Simulation summary

Task: estimate the r²SCAN+rVV10 result for C16H13NO4S (space group P-1, No. 2).
Answer: electron mass (at 9° from the normal to the ac plane) 1.7 m_e and electron mass (at 6° from a) 6.0 m_e

Q: What does r²SCAN+rVV10 give for Rb2LiIrCl6 (space group P-3m1)?
A: The electron mass (in the ab plane) is 1.0 m_e and the electron mass (along c) is 9.5 m_e.